Simulation summary

Task: estimate the DFT (r2SCAN) result for Na3MnOS3 [Cmc2_1].
Answer: electron effective mass for density of states calculations 1.8 m_0, effective density of states in the conduction band at 300 K 6e+19 per cm³, energy separation to the next conduction band of the same spin 0.04 eV, energy distance to the bottom of the conduction band of opposite spin 0.68 eV, mh 7.3 m_0 and m*_DOS,h 3.8 m_0

Q: What does hybrid DFT (HSE06) give for Cs2NaCdAs2 [Ibam]?
A: The calculated energy gap is 0.00 eV.

Task: estimate the r2SCAN+rVV10 result for C15H17N3O3 [P-1].
Answer: mean atoms-in-molecules (AIM) basin volume for C 9.1 Å^3, mean atoms-in-molecules (AIM) basin volume for H 6.5 Å^3, mean atoms-in-molecules (AIM) basin volume for O 16.0 Å^3 and mean atoms-in-molecules (AIM) basin volume for N 13.9 Å^3

Q: What does r2SCAN+rVV10 give for YAgTe2 [P3m1]?
A: The bulk modulus is 49 GPa.